First-principles data

## rutile VO2, Ti substitutional on vanadium, 1/8 substitution
r2SCAN+rVV10 results
near-Fermi-level density of states (DOS, window half-width ≈ 0.4 eV): 0.393 states/eV per atom
spin polarization ratio near the Fermi energy: 99.48 %
total spin magnetic moment of the cell: 7 μB
maximum local spin moment: 1.126 μB

## rhombohedral Ga7P4As2Sb (R3m, No. 160), Mg substitutional on Ga (site 3 of 7), 1/21 substitution
r2SCAN+SOC results
remark: doubtful: it includes the strain energy of another functional's geometry
substitutional energy: -0.07 eV

## RuPt3 (P4/mmm), (110) surface, 5.8 Å film
hybrid DFT (HSE06) results
remark: doubtful: it includes the strain energy of another functional's geometry
specific surface energy: 2.39 J m-2

## BaSn2O3 (Imma), (001) surface, 15.4 Å film
DFT (LDA) results
VBM depth below vacuum: 4.56 eV

## CaWO4 (I41/a), (101) surface, 4.7 Å film
WC results
computed min. direct gap: 4.872 eV

## tetragonal MnRuIn2Sn2 (P4212, No. 90)
DFT-PBEsol results
near-Fermi-level density of states (DOS, window half-width ≈ 0.4 eV): 0.593 states/eV per atom
spin polarization ratio near the Fermi energy: -14.78 %
maximum local spin moment: 2.842 μB
enthalpy of mixing ΔH_mix from the P4/mbm end members RuInSn and MnInSn: -21.06 meV per atom

## CaMg6ZnO8 (P4/mmm), neutral Mg vacancy (site 3 of 3), 32-atom cell, from the pure elements
SevenNet-0 (machine-learned potential) results
defect formation energy: 7.05 eV

## ordered SrMg0.5Zn0.5, slab model of the (110) surface, ~8 Å thick, outermost Mg replaced by Tl
v2-sregTM results
work function: 3.05 eV